Computed values

Q: What does r2SCAN+rVV10 shifted to the HSE06 gap give for K3Dy2HoSe6 [C2/m]?
A: The refractive index at long wavelengths is 2.28, the electronic permittivity is 5.19, the refractive index at 589 nm is 2.42, the birefringence at long wavelengths is 0.124, the birefringence at 589 nm is 0.170 and the Abbe number is 12.

Task: estimate the r2SCAN shifted to the HSE06 gap + spin-orbit coupling result for cesium silver bismuth bromide double perovskite.
Answer: refractive index at long wavelengths 2.23, electronic permittivity 4.97, refractive index at 589 nm 2.59, onset of direct absorption at 1 per μm 2.43 eV, calculated onset above band gap 0.63 eV and onset of direct absorption at 10 per μm 2.53 eV

Task: estimate the r2SCAN shifted to the HSE06 gap result for NaLiCeF6 [P-31c].
Answer: refractive index at long wavelengths 1.51, electronic permittivity 2.28, refractive index at 589 nm 1.53, birefringence at long wavelengths 0.063, birefringence at 589 nm 0.067 and Abbe number 43

Task: estimate the r2SCAN+rVV10 shifted to the HSE06 gap result for AgGaCl₄ (silver tetrachlorogallate) [I-4].
Answer: refractive index at long wavelengths 1.75, electronic permittivity 3.06, refractive index at 589 nm 1.78, birefringence at long wavelengths 0.007, birefringence at 589 nm 0.007 and Abbe number 40